gaseous Al(acac)3, name: tris(acetylacetonato)aluminium by ωB97X-D3(BJ) → zero-point energy 9.356 eV
reaction CH₃(a) → CH₂(a) + H(a) on RhSi(011) in the MnP structure with Si termination (axes b < a < c) by RPBE//rev-vdW-DF2 → activation barrier from the adsorbed reactant 1.49 eV
the reaction Ru(chd)(CO)3* + O* → Ru(chd)(CO)2* + CO2* on Ru(0001) precovered with 5.0 O per nm², 1.59 nm² cell, chd: 1,3-cyclohexadiene by rev-vdW-DF2 (remark: the barrier may be too low, as DFT didn't follow the whole path; DFT didn't follow the whole path) → Ru-C distance in the transition state (breaking bond) 2.06 Å, C-O distance in the transition state (forming bond) 1.75 Å, magnitude of the transition state's imaginary frequency (rigid slab) 476 cm-1, net Bader charge on the adsorbate in the transition state -1.63 e, zero-point correction to the forward barrier -0.03 eV
sapphire (Al₂O₃), Fe(Al), charge +1, spin 1, about C1 symmetry, nucleus: Al with 6 O at 1.84 to 1.99 Å, 2.81 Å from the atom with the most spin by PBEsol on HSE06 geometries → quadrupole coupling eQVzz/h of ²⁷Al -1.97 MHz, net spin on the atom (in its Voronoi cell) 0.004 electrons
intermediate in the aqueous cleavage of the Si-N bond of SiH-NH at a corner of the cage Si4(NH)6, whose other corners bear H (a cluster model of silicon nitride) by HF, 3 further explicit waters, etchant at 1 mol/L, associative path; at this point: adduct by B3LYP-D4/C-PCM → Si-N distance (bond to the leaving group) 2.231 Å, Si-F distance (new bond) 1.715 Å, angle between the new bond and the bond to the leaving group 171 degrees
perfect crystal of bcc Mo, pulled normal to (321) at 0 K with the lateral lattice held and no shear, in its smallest cell, which allows no slip, tension positive by DFT-PBEsol → normal stress (at 33.75% strain) 45.5 GPa, normal stress (at 34.5% strain) 45.5 GPa, normal stress (at 36% strain) 45.4 GPa, normal stress (at 39% strain) 44.9 GPa, normal stress (at 42% strain) 44.1 GPa
GeSi₃ (P-4m2), vanadium incorporated on the germanium sublattice, an ordered alloy, with the pure elements as reservoirs by r2SCAN with HSE06 band edges (remark: not checked against measurements) → formation energy with Fermi level in mid gap 2.37 eV, most stable charge with Fermi level in mid gap -1 e
splitting of the germanium–hydrogen bond of Ge(SiH₃)F₂–H (a cluster mimicking SiGe) by solvent water, 3 further explicit waters, in pure water, associative path by DLPNO-CCSD(T)/CBS//B3LYP-D4 plus ωB97M-V/SMD solvation (remark: this method missed its lab check; the change with temperature is unreliable; ωB97M-V's barriers for Ge and SiGe are far above those from measured etch rates) → log10 of the Eyring rate per bond in s⁻¹ (80 °C, in pure water) -8.2, log10 of the Eyring rate per bond in s⁻¹ (160 °C, in pure water) -5.8
gas-phase reaction AlH2Br → AlH + HBr by PBE0-D3(BJ) → magnitude of the transition state's imaginary frequency 467 cm-1, Al-H distance in the transition state (breaking bond) 1.764 Å, Al-Br distance in the transition state (breaking bond) 2.817 Å, Br-H distance in the transition state (forming bond) 1.682 Å
clean CoSi₂(111) with the surface stacking sequence Si/Co/Si, surface Si atom (bonded to 3 Co and 2 Si, and to Cl and Hf of the adsorbate; 0.1 Å below the adsorbate-free surface's top heavy atom; one of 2 alike) beside reacted HfCl4 (split into Cl3Hf (on Co and Si) and Cl (on Co and Si)), coverage 0.91 per nm² by r2SCAN on r2SCAN+rVV10 geometries (remark: other products may be lower) → Bader charge of Si (ground state) 0.62 e, Bader charge of Si (with the core hole, counting its charge) -0.27 e
Si(110), with one H on each top Si atom, etch step (*Si)(*SiH)2SiH + CF2(g) → (*Si)(*SiH)SiH-CF2-*SiH (CF2 inserting into the Si-Si chain bond), 1.25 nm² cell by HSE06-D3(BJ)//r2SCAN+rVV10 (remark: r2SCAN+rVV10 missed its lab check on barriers) → activation barrier (from the adsorbed state) 0.51 eV, transition-state energy (relative to the separated reactants) 0.38 eV, reverse barrier 1.88 eV, overall barrier (largest rise from any state to a later one) 0.51 eV
pristine surface of amorphous InGaZnO₄, surface In atom (bonded to 3 O, and to C of the adsorbate; 0.5 Å below the adsorbate-free surface's top heavy atom) beside reacted (3-dimethylaminopropyl)dimethylindium (split into C6H15InN (on O) and CH3 (on In)), coverage 0.86 per nm² by PBEsol ΔSCF on r2SCAN+rVV10 geometries (remark: its lab check passed, but had no case like this; one small patch, and a learned potential made the glass; other products may be lower) → core-level In 3d5/2 binding-energy shift (relative to the substrate's own line) -0.34 eV
4H-CSi, B(Si)-Vac(Si) pair, on the hexagonal site of Si and the hexagonal site of Si, net spin 1 μB at charge 0 and 0 μB at charge -1 by r2SCAN + one-dimensional multiphonon theory with HSE06 coupling (remark: the same atoms are lower as another defect; may be a broken-symmetry spin state; the spin is unsure; from an extrapolated curve; other routes probably dominate; near or past the s-wave limit, so it only shows fast capture; such values missed their lab check badly, and real capture can be far faster) → direct multiphonon capture cross-section at 300 K (hole capture at charge -1) 4e-14 cm²
gas-phase reaction HfCp2Cl2 + SiH3OSiOSiH3 → Hf(SiCl(OSiH3)2)Cp2Cl, second reactant: a molecular model of a twofold Si, which is a silylene; surface modeled: silica by ωB97M-V//ωB97X-D3(BJ) (remark: not checked against measurements) → activation enthalpy at 298 K (from separated reactants, singlet path) -19.6 kJ/mol
reaction NiCp2* + O* → Ni(cyclo[CCHCHCHCH])(Cp)* + OH* on Ni(111) by optB88-vdW//rev-vdW-DF2 (remark: this method puts whole depositions too far uphill) → reaction energy (each species adsorbed separately) -1.64 eV
clean wz-ZnO(10-10) surface, O atom (in MoO2; bonded to Mo, and to Zn of the surface; one of 2 alike) of the adsorbed product of the step MoO2Cl* → MoO2* + Cl* (earlier: MoO2Cl2 dissociates at its bond to Cl), coverage 0.75 per nm² by PBEsol ΔSCF on r2SCAN+rVV10 geometries (remark: its lab check passed, but had no case like this; the product may have lower forms) → core-level O 1s binding energy (from the vacuum level of the adsorbate-free surface, calibrated to one measured line) 535.31 eV, core-level O 1s binding-energy shift (relative to the substrate's own line) -0.30 eV
one added water molecule (whole or as two hydroxyls) in amorphous Ga-Zn oxide (Ga:Zn = 5:1), at a site beside a void where it rests at charge 0 as two hydroxyls, with O bonded to Ga at 1.97 Å, Ga at 2.08 Å, Ga at 2.11 Å, and O bonded to Ga at 1.86 Å, Ga at 2.15 Å, Fermi level at the conduction band minimum, against water vapour by hybrid DFT (HSE06) (remark: a learned potential made the glass; not checked against measurements, and a related check on crystals missed; without dispersion; one site in one model) → formation energy (charge 0) -0.16 eV
gaseous BBr3(NCMe)⁻, doublet, anion of: (acetonitrile)tribromoboron by ωB97X-D3(BJ) → Hirshfeld charge on the B atom 0.05 e, Hirshfeld charge on each Br atom -0.25 e, Hirshfeld charge on the acetonitrile ligand -0.29 e, Hirshfeld spin population on the B atom 0.05, Hirshfeld spin population on each Br atom 0.00, Hirshfeld spin population on the acetonitrile ligand 0.92
Rh_4 on ML 1T-PtSe₂, unreacted with the surface by rev-vdW-DF2 (remark: the same calculation in r2SCAN+rVV10 missed its lab check; rests on an intact structure that is metastable against reacting with the surface; the flat form isn't level) → energy of the heaped or upright form less the flat-lying form -0.32 eV
MoSi₂ (I4/mmm), freestanding 1.13-nm-thick (110)-oriented thin film, 5 atomic layers, 300 K, current along [1-1-1] by DFT (r2SCAN) (remark: not checked against measurements) → ballistic conductance per width 4.59 G₀/nm, ballistic conductance per cross-sectional area 0.314 ×10¹⁵ S/m², ratio to the bulk's ballistic conductance per area 2.32, ratio to the bulk's conductivity (at the same constant relaxation time) 1.53
the aqueous cleavage of the Si-O bond of Si(OSiH3)2Cl-OSiH3 (a cluster model of SiO2) by water (helped by H3PO4), 3 further explicit waters, etchant at 1 mol/L, associative path by ωB97M-V/SMD//B3LYP-D4 (remark: this method missed its lab check; a structure keeps a stray imaginary mode) → Gibbs energy of the first intermediate relative to the separated reactants (adduct, 25 °C) 42.7 kJ/mol
gaseous TeI⁻, singlet, anion of: tellurium monoiodide by ωB97X-D3(BJ) → zero-point energy 0.013 eV, harmonic wavenumber 206 cm-1
SnH(CO) + H⁺ + 2e⁻ channel in the electron ionization of gas-phase SnH₂(CO) by PBE0-D3(BJ)//ωB97X-D3(BJ) (remark: not checked against measurements) → thermochemical threshold energy at 0 K 16.01 eV
InGaZnO₄ (R3m) containing 1.4×10²¹ cm⁻³ of Al_Zn defects (11.1% of Zn sites), crystal with Ga and Zn in separate layers, periodic array of neutral dopants, at the undoped r2SCAN lattice, no spin-orbit coupling by LAK on r2SCAN geometries (remark: the same calculation in HSE06 missed its lab check) → optical effective mass along c (undoped host with as many electrons in rigid bands) 0.518 m_e, optical effective mass perpendicular to c (undoped host with as many electrons in rigid bands) 0.444 m_e
Si₂Zr (Cmcm), off-center O_Si, the 4c Si site whose nearest neighbor is Si at 2.60 Å by LAK + defect scattering theory (remark: not checked against measurements) → residual resistivity in the dilute limit (averaged over directions) 52.3 μΩ cm per at.%
Ag (Fm-3m), in tension along [110], other stresses relaxed by RPBE (remark: not checked against measurements) → engineering tensile strain at the peak stress 7.5 %
Sc-doped tetragonal (P42/nmc) Hf₀.₅Zr₀.₅O₂ with Sc on 18.8% of cation sites and compensating vacancies on 4.69% of O sites, stress-free, one quasi-random Hf13Zr13Sc6O61 cell by DFT (LDA) (remark: not checked against measurements; nearer to cubic than to tetragonal) → mean optical permittivity 5.27
bixbyite In₂O₃ (Ia-3), Mo(In), charge +3, on the In site with 6 O at 2.13 to 2.23 Å, atom: O with 1 Mo at 1.86 Å and 3 In at 2.36 to 2.44 Å, 1.9 Å from the defect by DFT (r2SCAN) → Bader charge of O (ground state) -1.12 e, change in the Bader charge of O (from the perfect crystal) 0.17 e
CH₃CNC(CH₃)NC(CH₂)CH₂* → CH₂C(CH₂)NC(CH₃)NCCH₂* + H* step on the Ni-terminated δ-Ni₂Si(100) slab (axes b < a < c) by harmonic transition-state theory on r2SCAN+rVV10//rev-vdW-DF2 (remark: the same calculation in rev-vdW-DF2 missed its lab check on barriers) → log10 of the forward rate constant in s⁻¹ (200 °C) 6.1, log10 of the forward rate constant in s⁻¹ (300 °C) 7.1, log10 of the forward rate constant in s⁻¹ (400 °C) 7.9, log10 of the backward rate constant in s⁻¹ (300 °C, per site at unit coverages) 7.4
thermal ALD cycle IrCl₃/purge/HI/purge/H₂/purge for Ir growth on Ir(111), doses: 10 Pa for 2 s then 100 Pa for 10 s then 100 Pa for 10 s, with 5 s purges by a mean-field microkinetic model on optB88-vdW//rev-vdW-DF2 (worse than guessing on published processes) (remark: this model missed its lab check; unlimited, CVD-like growth from an endless supply of gas) → net Ir growth per cycle (300 °C) 22 atoms/nm², net Ir growth per cycle (400 °C) 1500 atoms/nm²
amorphous SiO2 with 4.1 OH per nm², bis(cyclopentadienyl)dihydridomolybdenum adsorbed on a full inhibitor layer of bis(dimethylamino)dimethylsilane (bound by SiMe2(NMe2)2 + H* → SiC4H12N* + C2H7N; 2.1 per nm²), 1.45 nm² cell by transition-state theory on optB88-vdW//r2SCAN+rVV10 (remark: not checked against measurements; one patch of a glass that a learned potential made; the slab has a lower form; with estimated vibrations) → Arrhenius activation energy of molecular desorption (250 °C) 0.98 eV, log10 of the rate constant of molecular desorption in s⁻¹ (150 °C) 5.4, log10 of the rate constant of molecular desorption in s⁻¹ (250 °C) 7.6, log10 of the rate constant of molecular desorption in s⁻¹ (350 °C) 9.1
hydroxylated m-ZrO₂(-111) with 4.5 bridging OH groups per nm², reaction O-H* + O-HfCl3* → (O)2HfCl2* + HCl (later ligand exchange; following O-H* + HfCl4 → O-HfCl3* + HCl; the grafted Hf is bonded to two O and one OH of the surface), 1.33 nm² cell by r2SCAN+rVV10 (remark: the saddle may be that of another motion) → zero-point correction to the activation barrier -0.12 eV